We ran r²SCAN+D3(BJ) on C2BiSbO6 in R3m (remark: doubtful: the cell and its end members may not have kept one structure) and found that its ΔE_mix vs. R-3m CBiO3 and R-3m CSbO3 is 0.270 meV/atom.